Calculated properties

LAK on r²SCAN geometries run on amorphous In-Ga-Zn-O (In:Ga:Zn = 1:2:1), O atom (bonded to 1 In, 1 Ga and 1 Zn; 2.90 Å from the defect) at an O vacancy holding one H (charge -1; as H on metal; the missing O was bonded to 1 In and 2 Ga; nearest metals Ga at 1.9 Å, In at 2.0 Å, Ga at 2.5 Å, Zn at 2.7 Å and In at 3.1 Å) (remark: such values missed their lab check; a learned potential made the glass; metals trap two of the electrons, and in HSE06 such forms are almost never as stable as charge +1; includes a lasting rearrangement of the glass) finished: electric quadrupole coupling constant C_Q of the O-17 nucleus = 4.37 MHz
RPBE ΔSCF on r²SCAN+rVV10 geometries run on adsorbate-free Co (0001) facet, C atom (bonded to 2 H, C and I) of intact adsorbed EtI, coverage = 1.19/nm2 (remark: its lab check passed, but had no case like this; at best metastable, as a reacted form is lower) finished: C 1s core-level binding energy relative to E_F (calibrated against one experimental peak) = 284.10 eV
r²SCAN+rVV10 run on single Mo atom on free-standing ML 1T-HfSe2 with a top-bottom Se vacancy pair at the shortest possible separation (remark: not checked against measurements; may not be converged; the empty opening is metastable) finished: barrier to cross the sheet from its most stable binding site = 1.20 eV
RPBE ΔSCF on r²SCAN+rVV10 geometries run on adsorbate-free Mo (110) facet, C atom (bonded to 3 H and N; one of 4 alike) of intact adsorbed Zr(NEtMe)4, coverage = 0.65/nm2 (remark: not checked against measurements) finished: core-level C 1s binding-energy shift (relative to C bonded to 3 H and N in gaseous Zr(NEtMe)4, a mean over 4 such atoms, after adding the adsorbate-free surface's work function) = -0.73 eV
ωB97M-V/SMD//B3LYP-D4 run on intermediate in the aqueous cleavage of the Si-Si bond of SiF3-SiH2F (a cluster model of silicon) by water, 3 further explicit waters, in pure water, associative path; at this point: adduct finished: WBI(Si–Si_leaving) = 0.85, IAO-derived charge of the silicon center = 1.64 e, leaving-silicon IAO charge = 0.78 e, Si–O Wiberg index for the newly created bond = 0.66
r²SCAN on HSE06 geometries run on monoclinic hafnium dioxide, complex of silicon incorporated on the hafnium sublattice and yttrium incorporated on the hafnium sublattice, charge 0, spin 1/2, about C1 symmetry, nucleus: Hf with 7 O at 2.01 to 2.27 Å, 2.12 Å from the atom with the most spin (remark: a lower, rearranged state exists; the isotropic part lacks core polarization) finished: isotropic component of the ¹⁷⁷Hf hyperfine tensor = -19.2 MHz, axial part (A∥ − A_iso)/2 of the ¹⁷⁷Hf hyperfine tensor = 0.75 MHz
LAK on r²SCAN geometries run on amorphous In-Ga mixed oxide with a molar In-to-Ga ratio of 3:1, In atom (bonded to 5 O; 3.75 Å from the defect) at interstitial H (charge -1; as a hydroxyl; nearest metals Ga at 2.7 Å, Ga at 2.7 Å, In at 2.8 Å, In at 2.8 Å and Ga at 3.2 Å) (remark: such values missed their lab check, which had only other elements; a learned potential made the glass; metals trap two of the electrons, and in HSE06 such forms are almost never as stable as charge +1; includes a lasting rearrangement of the glass; the sign means little, as η is near 1) finished: ¹¹⁵In quadrupole coupling C_Q (eQV_zz/h) = 273 MHz
r2SCAN run on rhenium (#194), vacancy-mediated germanium diffusion, substitutional on the Re site, paired with V_Re (remark: this method missed its lab check on differences between solutes) finished: activation energy of diffusion with equilibrium vacancies = 4.63 eV, activation energy for diffusion with a frozen-in vacancy concentration = 1.38 eV
HSE06 run on monoclinic arsenic(III) telluride, argon interstitial (remark: this charge state isn't settled) finished: d_NN(Ar–Te) at q = +2 = 3.13 Å, d_NN(Ar–Te) at q = 0 = 3.09 Å
r²SCAN-D4//ωB97X-D3(BJ) run on an intermediate of the gas-phase addition Ta((CH3)3CN)(N(CH3)2)3 + BCl3 → Ta(BCl2NC(CH3)3)(N(CH3)2)3Cl, singlet, with both the old and the new bonds (remark: not checked against measurements) finished: H(298 K) − ΣH(free reactants, 298 K) = -146.1 kJ/mol
HSE06 on r²SCAN geometries run on amorphous In-Zn mixed oxide with a molar In-to-Zn ratio of 1:2, O atom (of a hydroxyl; neighbours Zn at 2.00 Å (which has 4 O), Zn at 2.03 Å (4 O), Zn at 2.13 Å (4 O); H at 0.970 Å; 0.97 Å from the defect) at interstitial H (charge -1; as a hydroxyl; nearest metals Zn at 2.3 Å, In at 2.4 Å, Zn at 2.5 Å, Zn at 2.6 Å and In at 3.1 Å) (remark: such values missed their lab check; a learned potential made the glass; it may ionize in a larger cell; metals trap two of the electrons, and in HSE06 such forms are almost never as stable as charge +1; includes a lasting rearrangement of the glass) finished: electric quadrupole coupling constant C_Q of the O-17 nucleus = -6.28 MHz, η_Q = 0.35
binary-encounter-Bethe (BEB) theory on Hartree-Fock orbitals with an ωB97M-V threshold run on gaseous Mo(NMe2)3, name: tris(dimethylamido)molybdenum (remark: not checked against measurements) finished: total electron impact ionisation cross-section at 10 eV = 0.779 Å²
r²SCAN+rVV10 run on H/Si(110) (H-capped everywhere but the reacting site), band of the rock of CH3 bonded to Si (mixed with the rock of CH3 bonded to Ga; 2 modes per cell) at the reacting site after the step Ga(CH3)3(g) → Ga(CH3)2* + CH3* (at two bonded surface atoms (bare Si and bare Si)), A_cell = 1.3 nm² (remark: not checked against measurements; the product may have lower forms) finished: IR intensity per cell with the field normal to the surface = 13 km/mol
r²SCAN+rVV10 run on Re_2/ML-WS2 (ML = monolayer), adsorption only, no surface reaction (remark: this method missed its lab check; rests on an intact structure that is metastable against reacting with the surface) finished: energy of the heaped or upright form relative to the flat-lying form = -0.74 eV
r²SCAN+rVV10//rev-vdW-DF2 run on reaction Co(acac)2* → Co(CH3C(O)CHC(CH2)O)(acac)* + H* on Co/Si-terminated CoSi(100) precovered with 5.1 CH3 per nm², 1.56 nm² cell, acac: acetylacetonate (remark: the same calculation in rev-vdW-DF2 missed its lab check on clean surfaces' barriers; the energy of spin polarization is rev-vdW-DF2's; the slab's lower magnetic state isn't used; may be off by tenths of an eV, from the treatment of spin; may be bound too weakly, as this method favours another spin) finished: barrier height from the adsorbed reactant to the transition state = 0.87 eV
r2SCAN run on Ga_As substitutional defect near the Al2O3/In0.5Ga0.5As(110) interface, 0.7 Å into the In0.5Ga0.5As from interface 1, the upper (110) face of In0.5Ga0.5As against Al2O3, at a site bonded to 1 Al + 2 Ga + 1 In, Fermi level at the VBM of In0.5Ga0.5As, against α-Ga and grey As (remark: one site in one model; includes a wider rearrangement of the stack; not checked against measurements) finished: E_f (q = +1) = 0.34 eV